Calculated properties

Within r2SCAN+D3(BJ), CaClI [C2/m] (remark: without LO-TO splitting) is found to have a highest zone-center phonon of 243 cm⁻¹.